{"compound": "BaBiAs", "space_group": "P21/m", "method": "HSE06 hybrid DFT", "volume per atom [A^3/atom]": 33.8}